Se2TeZr (#11) | r²SCAN+rVV10 | shear modulus 17 GPa | Young's modulus 40 GPa
Bi2O7Ti2 (#227) | DFT-HSE06 | complexity factor of the electrons in HSE06 3.5 | electron mass in HSE06, in the lightest direction 1.19 mₑ | electron mass in HSE06, in the heaviest direction 1.19 mₑ | least vertical distance from the electrons' band to the next, near its edge, in HSE06 0.04 eV | assured complexity factor of the electrons in HSE06 3.5 | assured density-of-states mass of the electrons in HSE06 2.60 mₑ